Calculated properties

Compound & Symmetry & System & Method & Mean density of states in a window of roughly ±0.4 eV centred on EF [states/eV per atom] \\
\hline
monoclinic tungsten diphosphide & - & Rh dopant on a W site (Rh(W)), 1 in 12 & rev-vdW-DF2 & 0.301 \\
Ca2ScAg3 & P4/mmm, tetragonal & In dopant on an Ag site (In(Ag)) (14-fold site), 1 in 12 & HISS & 0.573 \\